First-principles data

Ag3Te2Tl (C2/m, monoclinic); PBE; density 7.63 g/cm³; energy above competing phases -3 meV/atom; cohesive energy 2.55 eV/atom
eta-CMo6Ni6; r²SCAN; density 9.84 g/cm³; energy above competing phases -3 meV/atom; cohesive energy 5.41 eV/atom; states at Fermi level 0.97 per eV per atom
Al3Ga3Ti3Zn (Amm2, orthorhombic); r²SCAN; density 5.44 g/cm³; energy above competing phases 7 meV/atom; cohesive energy 3.93 eV/atom; states at Fermi level 0.39 per eV per atom
K3Fe2Cl9 (Cm); r2SCAN+U+rVV10; density 2.64 g/cm³; energy above competing phases -4 meV/atom